We ran DFT (r2SCAN) on orthorhombic LaYCo2 in #26 and found that its EFG tensor eigenvalue V_zz for La is -11.0 ×10²¹ V/m², its La quadrupolar asymmetry parameter η_Q is 0.18, its La quadrupolar coupling magnitude is 54.7 MHz, its frequency of the uppermost La NQR line is 11.7 MHz, its EFG tensor eigenvalue V_zz for Y is 6.92 ×10²¹ V/m² and its Y quadrupolar asymmetry parameter η_Q is 0.89.
When rhombohedral Sc8As3SeS4 in #166 is calculated with DFT (r2SCAN), the EFG tensor eigenvalue V_zz for As is 0.44 ×10²¹ V/m², the As quadrupolar asymmetry parameter η_Q is 0.60, the As quadrupolar coupling magnitude is 3.34 MHz, the frequency of the uppermost As NQR line is 1.77 MHz, the EFG tensor eigenvalue V_zz for Se is 1.72 ×10²¹ V/m² and the Se quadrupolar asymmetry parameter η_Q is 0.00.
We ran DFT (r2SCAN) on orthorhombic YNbNi2Sn2 in #31 and found that its EFG tensor eigenvalue V_zz for Y is -1.98 ×10²¹ V/m², its Y quadrupolar asymmetry parameter η_Q is 0.99, its EFG tensor eigenvalue V_zz for Nb is -2.51 ×10²¹ V/m², its Nb quadrupolar asymmetry parameter η_Q is 0.91, its Nb quadrupolar coupling magnitude is 19.4 MHz and its frequency of the uppermost Nb NQR line is 3.00 MHz.
When monoclinic Zr2(PO4)2(SeO4) in #9 is calculated with DFT (r2SCAN), the EFG tensor eigenvalue V_zz for Se is 2.45 ×10²¹ V/m² and the Se quadrupolar asymmetry parameter η_Q is 0.86.